PET-OMat-S+D3(BJ) (machine-learned potential) predicts that a neutral S interstitial in Al2SeS [P-6m2] (under +1.5% of biaxial strain in the (0001) plane (on the ordered crystal's own axes), 32-atom cell, from the pure elements) has a defect formation enthalpy ΔH_f of -1.13 eV.